With hybrid DFT (HSE06), we obtain for Al₂SiO₅ [Cmcm] an E_form of -2.96 eV atom⁻¹. As measured, Al2SiO5 (phase not stated) has a formation enthalpy of -619.5 kcal/mol (298 K).
With DFT (PBEsol), we obtain for CsMnBr₃ (cesium manganese bromide) [P6₃/mmc] (remark: not the ground state) an E_form of -1.34 eV atom⁻¹.
With PET-OMat-S+D3(BJ) (machine-learned potential), we obtain for CdZn₃Se₂Te₂ [Amm2] an E_form of -0.47 eV atom⁻¹.
With hybrid DFT (HSE06), we obtain for Al₂C [P6₃/mmc] (remark: doubtful: it includes the strain energy of another functional's geometry) an E_form of -0.09 eV atom⁻¹.
Calculations on IrPtPd2Ge4 [Pm] with LAK (remark: doubtful: it includes the strain energy of another functional's geometry) yield an E_form of -0.35 eV atom⁻¹.
Calculations on La₂CrGa₆ [Fm-3m] with DFT (r2SCAN) (remark: not the ground state) yield an E_form of -0.59 eV atom⁻¹.
With SevenNet-0 (machine-learned potential), we obtain for ScIrAl₂ [Cmcm] an E_form of -0.88 eV atom⁻¹.
With PET-MAD-S 1.6 (machine-learned potential), we obtain for Ru₄Bi₇Pb [Cm] an E_form of 0.10 eV atom⁻¹.